Simulation summary

Within r²SCAN+rVV10//rev-vdW-DF2, Ir(CH2CHCH2)(CO)3* → Ir(CH2CHCH2)(CO)2* + CO* on Ir(211) precovered with 7.7 O atoms/nm² (simulation cell of 1.82 nm² in the surface plane) (remark: the same calculation in rev-vdW-DF2 missed its lab check on clean surfaces' barriers; the top lies below the separated reactants or products) is found to have an energy of the transition state relative to the gas-phase reactant of -3.15 eV.
Within HSE06 on r²SCAN geometries, an O atom (bonded to 4 In; 3.17 Å from the defect) at an O vacancy holding one H (charge +1; as H on metal; the missing O was bonded to 3 In and 1 Zn; nearest metals In at 2.2 Å, In at 2.3 Å, Zn at 2.7 Å, In at 2.7 Å and Zn at 3.6 Å) in amorphous In-Ga-Zn-O (In:Ga:Zn = 10:1:1) (remark: such values missed their lab check; a learned potential made the glass) is found to have a quadrupole coupling C_Q of ¹⁷O of 2.92 MHz.
lone lead atom on a free-standing one-layer 1H-MoSe2 membrane with a small pore of two neighbouring missing Se columns (adatom at its binding site) was studied in r²SCAN+rVV10, where its Bader charge of Pb equals 0.52 e, its Hirshfeld moment of Pb equals 0.00 μB, its net spin moment equals 0.0 μB and its shortest Pb-Mo distance equals 2.91 Å.
Within r2SCAN meta-GGA, tetragonal (P42/nmc) Hf0.25Zr0.75O2 with Si on 3.12% of the cation sites (stress-free, one quasi-random Zr24Hf7SiO64 cell) (remark: not checked against measurements) is found to have a shortest edge of the pseudocubic cell of 5.080 Å, a middle edge of the pseudocubic cell of 5.083 Å and a longest edge of the pseudocubic cell of 5.237 Å.
the aqueous species Hf(C3H4O3)(OH)4²⁻ (octahedral, singlet, ligand bound by 1 alcohol O and 1 carboxyl O; ligand, in any protonation state: L-lactate) was studied in ωB97M-V/SMD//B3LYP-D4 with 12 explicit outer waters, where its total intrinsic atomic orbital charge on the outer waters equals -0.73 e.
Within r2SCAN meta-GGA, the 10 non-hydroxyl O atoms (those within 4 Å of the defect) at interstitial H (charge -1; as a hydroxyl; nearest metals Zn at 2.5 Å, Zn at 2.6 Å, In at 2.7 Å, In at 2.8 Å and In at 2.9 Å) in amorphous indium-zinc oxide (2:1 In:Zn) (remark: not checked against measurements; a learned potential made the glass; metals trap two of the electrons, and in HSE06 such forms are almost never as stable as charge +1; includes a lasting rearrangement of the glass; without the cell's charged background, about 0.2 eV higher per unit of positive charge) is found to have a mean initial-state O 1s binding-energy shift (relative to the same atoms without the defect) of -0.03 eV.
Within r²SCAN+rVV10, one Ar atom in amorphous Ta3N5 (at one cell's lowest site, centred 2.13 Å from the nearest atom of the undisturbed glass, closest contact Ar to N 2.63 Å, at rest) (remark: a learned potential made the glass) is found to have a Bader charge of Ar of -0.05 e, a largest displacement of an atom of the glass of 0.51 Å and a strain energy of the glass of 0.54 eV.
Within r2SCAN meta-GGA, vacancy-assisted Hf migration in titanium monosilicide (space group Pnma, #62) (substituting for Ti, with an Ti vacancy partner, cell setting b < c < a, rich conditions bounded by the elemental phases or by spontaneous vacancy formation, other compounds neglected) (remark: this method missed its lab check; diffusion in real samples may be far faster) is found to have an activation energy of diffusion with equilibrium vacancies (Ti-rich) of 6.88 eV and an activation energy of diffusion with equilibrium vacancies (Si-rich) of 5.27 eV.
Within PW6B95-D3(BJ)//ωB97X-D3(BJ), gas-phase protolytic ligand exchange between Ga(C2H5)3 and CH3C(O)OH forming Ga(CH3C(O)O)(C2H5)2 and C2H6 (remark: the same calculation in ωB97M-V missed its lab check on activation energies) is found to have an activation enthalpy at 298 K (from separated reactants, singlet path) of -35.0 kJ/mol.
monolayer GaSe on a polar monolayer of α-In2Se3-type Al2Se3 (1×1 on 1×1 cells, the polar layer strained to fit, the polar layer's dipole away from GaSe, which lies on its sixfold side) was studied in optB86b-vdW (remark: not checked against measurements; sensitive to the choice of valence shells), where its interlayer binding energy equals 19.51 meV/Å² and its interlayer spacing between the facing atomic planes equals 3.180 Å.
Sc(Hf)-F(O) in monoclinic hafnium oxide (charge -1, spin 1/2, on the O site with 3 Hf at a mean 2.08 Å, about C1 symmetry, nucleus: Hf with 7 O at 2.05 to 2.24 Å, 3.39 Å from the atom with the most spin) was studied in HSE06 hybrid DFT, where its net spin on the atom (in its Voronoi cell) equals 0.029 electrons, its net s spin on the atom (in its PAW sphere) equals 0.001 electrons and its net d spin on the atom (in its PAW sphere) equals 0.028 electrons.
Within DFT (PBEsol), Sn impurity at the (10-13) symmetric tilt boundary with [1-210] tilt axis in hexagonal close-packed Ru (1 solute atom per 0.67 nm²) (remark: only its sign in r2SCAN was checked against measurements) is found to have a Rice-Wang change in the work of separation per solute atom (negative if embrittling) (solute at its most stable site on either fracture surface) of -2.15 eV.
Within r²SCAN on HSE06 geometries, Ti(Si)-F(C) in 4H-silicon carbide (4H polytype, charge 0, spin 1/2, on the hexagonal site of Si and the quasi-cubic site of C, about Cs symmetry, nucleus: C with 4 Si at 1.85 to 1.89 Å, 3.53 Å from the atom with the most spin, mean of 2 alike) (remark: in a test radical the isotropic part was over 25% off the all-electron value) is found to have an isotropic ¹³C hyperfine coupling a of 12.0 MHz and an axial ¹³C hyperfine coupling b (A∥ = a + 2b) of 2.10 MHz.
Within r²SCAN on HSE06 geometries, Au(Ga) in zinc-blende gallium phosphide (space group F-43m, #216) (q = -1, S = 1/2, approximate Cs symmetry) is found to have a net spin on all the Au atoms of 0.21 electrons, a net spin on all the Ga atoms of 0.09 electrons and a net spin on all the P atoms of 0.69 electrons.
The etch step (*Si)2(*SiI)SiI + F2(g) → (*Si)2SiIF + *SiIF (F2 breaking the Si-Si dimer bond) on Si(100)-(2×1), with one I on each dimer atom (1.18 nm² cell) was studied in r²SCAN+rVV10 (remark: not checked against measurements; includes the strain of a crowded layer), where its reaction energy (from the separated reactants to the product, at the best site found) equals -7.01 eV.
Within r2SCAN meta-GGA, an O atom (bonded to 2 In and 1 Ga; 3.52 Å from the defect) at an O vacancy (charge 0; the missing O was bonded to 2 In and 2 Ga; nearest metals In at 2.0 Å, Ga at 2.0 Å, Ga at 2.4 Å, In at 2.9 Å and In at 3.4 Å) in amorphous indium-gallium oxide (1:1 In:Ga) (remark: not checked against measurements; a learned potential made the glass; with the core hole its sign may differ) is found to have an initial-state O 1s binding-energy shift (relative to its element's mean in the defect-free film) of -0.27 eV and an initial-state O 1s binding-energy shift (relative to the same atom without the defect) of -0.20 eV.